Simulation summary

amorphous HfO2 surface bearing 6.7 OH groups per nm², trimethylindium adsorbed on a full inhibitor layer of (dimethylamino)trimethylsilane (bound by SiMe3(NMe2) + H* → SiC3H9* + C2H7N; 2.5 per nm²), 1.19 nm² cell | optB88-vdW//r²SCAN+rVV10 (remark: not checked against measurements; one patch of a glass that a learned potential made) | adsorption energy for molecular (undissociated) adsorption, negative if favourable -0.65 eV